DFT results

a dielectric-dependent hybrid + spin-orbit coupling gives the Na₀.₅K₀.₅NbO₃/NaTaO₃ interface, pseudomorphic on SrTiO₃(001) (remark: this method failed a lab check: barrier for electrons) a band offset CBM(NaTaO₃) − CBM(K₀.₅Na₀.₅NbO₃) of 0.987 eV.
DFT (r2SCAN) predicts that C49-TiSi₂(131)/Si(111) interface with As substituted for Si (1.3×10¹⁴/cm²) (remark: the reference site may not be converged; an idealized interface; this method failed its lab check) has an energy of segregation from the silicon interior to the interface of -1.20 eV, a segregation energy referenced to the C49-TiSi₂ interior (negative favours the interface) of -1.28 eV and an energy change on moving the impurity from the interior of Si to the interior of C49-TiSi₂ of 0.08 eV.
a dielectric-dependent hybrid + spin-orbit coupling gives the SrSn₀.₅Zr₀.₅O₃/Ba₀.₅Ca₀.₅Hf₀.₇₅Ge₀.₂₅O₃ interface, pseudomorphic on LaInO₃(001) (remark: this method failed a lab check: barrier for electrons) a band offset CBM(Ba₀.₅Ca₀.₅Hf₀.₇₅Ge₀.₂₅O₃) − CBM(SrZr₀.₅Sn₀.₅O₃) of -0.514 eV.
r2SCAN+rVV10 gives a PtTe(0001)/SrUO₄(011̄2) stack a d_min (film–substrate) of 3.30 angstrom and a dipole-induced potential shift at the interface of -0.17 eV.
r2SCAN+rVV10 with HSE06 band edges gives a MoSe₂/GeH heterobilayer (remark: this method failed a lab check: barrier for holes) a band offset VBM(GeH) − VBM(MoSe₂) of 0.502 eV.
r2SCAN+rVV10 gives a ZnTe(110)/PdSe₂(001) stack a separation work of 0.23 J/m^2, a d_min (film–substrate) of 3.41 angstrom and a dipole-induced potential shift at the interface of -0.14 eV.
r2SCAN+rVV10 with HSE06 band edges gives PtSTe on Mo0.75W0.25S2 a band offset CBM(PtSTe) − CBM(Mo₀.₇₅W₀.₂₅S₂) of 0.257 eV.
r2SCAN+rVV10 with HSE06 band edges predicts that TiW(110) [bcc (110)]/Cu₂GeS₃(010) (remark: this method failed a lab check: a barrier's change between two metals on one substrate) has an electron injection barrier of 0.24 eV and a hole injection barrier of 0.99 eV.
r2SCAN+rVV10 gives an AlGa₃N₄(010) [wurtzite (11-20)]/Ga₂AsP(100) [zincblende (110)] stack a separation work of 1.37 J/m^2, a d_min (film–substrate) of 1.79 angstrom and a dipole-induced potential shift at the interface of -0.49 eV.
DFT (r2SCAN) predicts that crystalline HfScN₂ in contact with a-Al₂O₃, with 4.5 O/nm² at the interface (remark: a learned potential made the glass; this method failed its lab check) has an EWF of 4.637 eV.
r2SCAN+rVV10 predicts that a Cr₂AlC(0001)/IrAs₃(110) stack has a d_min (film–substrate) of 2.33 angstrom and a dipole-induced potential shift at the interface of -0.16 eV.
r2SCAN with HSE06 band edges predicts that a ZrPd₃ contact to Ga₂AsP(110) (remark: this method failed its lab check) has an electron injection barrier of 1.05 eV and a hole injection barrier of 0.76 eV.
r2SCAN+rVV10 with HSE06 band edges gives ML SnO contacted by VS₂ (remark: this method failed a lab check: a barrier's change between two contacts, against spectra) an electron injection barrier of 2.923 eV and a hole injection barrier of 1.065 eV.
r2SCAN with HSE06 band edges predicts that ZrGe on BAs(001) (remark: this method failed its lab check) has an electron injection barrier of 1.03 eV and a hole injection barrier of 0.73 eV.
dielectric-dependent PBE0 predicts that an a-Ga₀.₈Ta₀.₂O₁.₇/GaN gate stack (remark: a learned potential made the glass) has a calculated E_g of the dielectric of 5.478 eV.
r2SCAN+rVV10 gives a MgB₂(101̄0)/Nb₃Si₂(110) stack a separation work of 4.75 J/m^2, a d_min (film–substrate) of 2.10 angstrom and a contact potential V_c of 0.18 eV.